Computed values

Ca2MgHg4Ga3 (P-4m2)
functional: GGA-PBEsol
volume: 22.5 Å³ per atom

Rb<sub>2</sub>CaSn<sub>2</sub>Se<sub>4</sub> (rubidium calcium tin selenide) (C2/m, #12)
functional: r²SCAN
calculated direct band gap: 1.052 eV

Pb<sub>3</sub>ZnSTe<sub>3</sub> (R3m, #160), at the lattice parameters of Cd<sub>3</sub>ZnSTe<sub>3</sub>
functional: LDA
remark: doubtful: a control may not isolate what it is meant to, or may not be quite as described
direction-averaged hole mass m<sub>h</sub> (harmonic mean): 0.844 m_e

GaIn<sub>5</sub>N<sub>3</sub>Sb<sub>3</sub> (Pmm2, #25)
functional: TASK
average DOS within approximately ±0.4 eV of the Fermi level: 0.193 states/eV per atom

Sc3FeO6 (Cmc21)
functional: GGA-PBEsol
remark: not the ground state
volume: 10.9 Å³ per atom

HfV<sub>3</sub>In<sub>2</sub>C<sub>2</sub> (hafnium vanadium indium carbide) (P3m1, #156)
functional: PET-OMAD-S (machine-learned potential)
C<sub>44</sub>: 91.59 GPa
Poisson's ratio ν<sub>H</sub> in the Hill approximation: 0.245
longitudinal sound velocity v<sub>l</sub> (polycrystalline): 5.389 km s⁻¹
isotropic aggregate V<sub>S</sub>: 3.132 km s⁻¹
θ<sub>D</sub> from elastic constants: 429.4 K

Mg<sub>2</sub>GaAl<sub>3</sub>O<sub>8</sub> (magnesium gallium aluminum oxide) (R3m, #160), -2.4% equibiaxial strain in (10-10)
functional: r²SCAN
electron band mass: 0.38 m_e

Ni<sub>5</sub>PbGe (nickel lead germanide) (P4/mmm, #123)
functional: HSE
remark: without LO-TO splitting
highest Γ-point phonon frequency: 298 cm^-1

TlSr2BiO5 (Immm)
functional: HSE
ρ<sub>calc</sub>: 7.191 g/cc
average nearest-neighbor distance ⟨d<sub>NN</sub>⟩: 2.282 Å
lattice parameter along the a axis: 4.221 Å
cell length b: 6.336 Å
c lattice constant: 11.55 Å
Tl-site bond length averaged over the 10 nearest neighbours: 3.173 Å

ZrSi3C4 (Amm2)
functional: GGA-PBEsol
Voigt–Reuss–Hill shear modulus: 83.22 GPa
Young's modulus E in the Hill approximation: 217.4 GPa
Poisson's ratio ν<sub>H</sub> in the Hill approximation: 0.306
longitudinal sound velocity v<sub>l</sub> (polycrystalline): 8.692 km s⁻¹
isotropic aggregate V<sub>S</sub>: 4.593 km s⁻¹

DyCuOSe (P4/nmm, #129), -2.25% equibiaxial strain in (100)
functional: GGA-PBEsol
volume: 15.4 Å³ per atom

Sr<sub>2</sub>TeCl<sub>2</sub> (P-3m1, #164), at the lattice parameters of Ca<sub>2</sub>TeCl<sub>2</sub>
functional: r²SCAN+D3(BJ)
average nearest-neighbor distance ⟨d<sub>NN</sub>⟩: 2.899 Å
Sr-site bond length averaged over the 7 nearest neighbours: 3.015 Å

Cr<sub>3</sub>Hf<sub>2</sub>Ta<sub>3</sub>C<sub>8</sub> (chromium hafnium tantalum carbide) (P2/m, #10), +3% strain applied along the [001] axis
functional: GGA-PBEsol
remark: doubtful
magnetization M: 0.27 μB per atom

1T-VSe2 (P-3m1), at 0.5 GPa
functional: LDA
average DOS within approximately ±0.2 eV of the Fermi level: 0.746 states/eV per atom
⟨v<sub>F</sub>⟩: 3.261 10⁵ m/s
largest local spin magnetic moment μ<sub>spin</sub>: 0.000 μ_B

Ta3W2Co (Cmmm), on the lattice of Ta3W2Mo
functional: GGA-PBEsol
magnetization M: 0.16 μB per atom

perovskite Ti<sub>3</sub>AlN, +3% equibiaxial strain in (111)
functional: PET-OMAD-S (machine-learned potential)
elastic strain energy: 16.57 meV per atom
average in-plane stress (tensile positive): 6.483 GPa